Computed values

## Sr2Ca2Zn2P2BiSb in Cm
PET-OMAD-S (machine-learned potential) results
lowest optical phonon frequency at Γ (imaginary shown as negative): 39.23 cm^-1

## CaLa2YRu in P4/mmm
DFT-PBEsol results
formation enthalpy: -0.10 eV atom⁻¹

## Ir2NbHfCa in I-4m2, in the unit cell of CaTiNbIr2
revTPSS results
density of states within about 0.2 eV of the Fermi energy: 0.533 states/eV per atom

## SrCaAsBr in R3m
DFT-PBEsol results
static refractive index n(0) averaged over directions: 2.486

## SrMg2TeO6 in R-3
DFT-r2SCAN results
static dielectric constant: 11.3

## InPO4 in C2221
HSE12s results
calculated band gap E_g: 5.37 eV
measured: InPO4 (orthorhombic, Cmcm): band gap = 4.5 eV

## AlAuNb in Cmcm
DFT-r2SCAN results
a: 4.437 Å
unit cell dimension b: 7.691 Å
cell length c: 5.875 Å
density: 10.50 g/cm^3
mean NN distance: 2.687 Å
average nearest-neighbor distance around Nb (CN = 14): 2.951 Å

## CaMgO2 in Pmmn, +2.4% biaxial strain in the (001) plane
DFT-PBEsol results
calculated E_g (direct): 3.922 eV

## germania (GeO2) in Pna21, -0.5% strain applied along the [100] axis
DFT-HSE06 results
calculated E_g (direct): 5.779 eV
E_strained − E_unstrained: 0.054 meV atom⁻¹
applied uniaxial stress (σ > 0 for tension): -0.217 GPa
measured: unstrained GeO2 (rutile, P42/mnm): band gap = 4.68 eV

## Cu2YLaO4 in P-6m2, 2:2 superlattice
DFT-PBEsol results
bulk modulus B_0: 118 GPa

## Al2InP3 in I-4m2, +1% isotropic strain within the (001) plane
DD-PBE0 results
calculated E_g (direct): 2.396 eV

## ordered Mg0.6Zn0.4O in C2/m, -1.5% isotropic strain within the (010) plane
DFT-r2SCAN results
E_strained − E_unstrained: 5.124 meV atom⁻¹
average of the two in-plane principal stresses (tension taken as positive): -5.886 GPa

## LuAl2Si2 in P-3m1, +0.8% biaxial strain in the (0001) plane
DFT-r2SCAN results
density of states within about 0.2 eV of the Fermi energy: 0.273 states/eV per atom
E_strained − E_unstrained: 1.303 meV atom⁻¹
average of the two in-plane principal stresses (tension taken as positive): 1.302 GPa

## Hg2SiGePAs3 in P1
r²SCAN+D3(BJ)-ATM results
remark: doubtful: the gap is so narrow that the bands may be crossed or inverted
calculated E_g (direct): 0.091 eV

## Ga2NSb in Pmc21, -2.4% uniaxial strain along [100]
DFT-HSE06 results
density of states within about 0.2 eV of the Fermi energy: 0.164 states/eV per atom
E_strained − E_unstrained: 3.077 meV atom⁻¹
applied uniaxial stress (σ > 0 for tension): -2.055 GPa

## V10InGa in C2/m, -2% biaxial strain in the (100) plane
DFT-r2SCAN results
density of states within about 0.4 eV of the Fermi energy: 0.855 states/eV per atom
E_strained − E_unstrained: 10.89 meV atom⁻¹
average of the two in-plane principal stresses (tension taken as positive): -6.461 GPa